DFT results

Within r2SCAN meta-GGA, orthorhombic Cu1 S2 Y1 (#62) is found to have a percent change in lattice parameter a per 1% change in volume of 0.40, a percent change in lattice parameter b per 1% change in volume of 0.34 and a Δc/c (%) per 1% ΔV/V of 0.26.
Within r2SCAN meta-GGA, tetragonal As2 Cu1 Ga3 Se2 (#115) is found to have a percent change in lattice parameter a per 1% change in volume of 0.33 and a Δc/c (%) per 1% ΔV/V of 0.34.
monoclinic Nb2 S3 (#11) was studied in r2SCAN meta-GGA, where its percent change in lattice parameter a per 1% change in volume equals 0.38, its percent change in lattice parameter b per 1% change in volume equals 0.35 and its Δc/c (%) per 1% ΔV/V equals 0.31.
Within r2SCAN+U, Na4Fe2(PO4)3 (R-3c) (remark: In frozen waves, with the same functional and other k-points, the mode nearest to the one at 229i cm⁻¹ lies at 185i, so that frequency is doubtful; In frozen waves, with the same functional and other k-points, the mode nearest to the one at 41 cm⁻¹ lies at 70, so that frequency is doubtful; In frozen waves, with the same functional and other k-points, the mode nearest to the one at 1155 cm⁻¹ lies at 1067, so that frequency is doubtful) is found to have a percent change in lattice parameter a per 1% change in volume of 0.23 and a Δc/c (%) per 1% ΔV/V of 0.54.
Within r2SCAN meta-GGA, tetragonal Ga3 K1 (#119) is found to have a percent change in lattice parameter a per 1% change in volume of 0.35 and a Δc/c (%) per 1% ΔV/V of 0.30.
Within r2SCAN meta-GGA, orthorhombic Hf1 O5 Y2 (#63) is found to have a percent change in lattice parameter a per 1% change in volume of 0.36, a percent change in lattice parameter b per 1% change in volume of 0.28 and a Δc/c (%) per 1% ΔV/V of 0.36.
LaTiGe3 (P63/mmc) was studied in r2SCAN meta-GGA, where its percent change in lattice parameter a per 1% change in volume equals 0.29 and its Δc/c (%) per 1% ΔV/V equals 0.42.
monoclinic Na1 O8 S2 Tm1 (#11) was studied in r2SCAN meta-GGA, where its percent change in lattice parameter a per 1% change in volume equals 0.27, its percent change in lattice parameter b per 1% change in volume equals 0.07 and its Δc/c (%) per 1% ΔV/V equals 0.68.